## AlBiO3 (C2/m), (001) plane strained biaxially by +2%, remaining dimensions unchanged
MS1 results
energy relative to the unstrained cell: 6.967 meV/atom
mean in-plane stress, positive in tension: 4.794 GPa

## GeSb2Se4 (R-3m)
rVV10 results
shear modulus (Hill average): 25.65 GPa
Young's modulus (Hill average): 63.80 GPa
elastic constant C11: 90.37 GPa
elastic constant C12: 24.65 GPa
elastic constant C13: 25.81 GPa
elastic constant C33: 51.79 GPa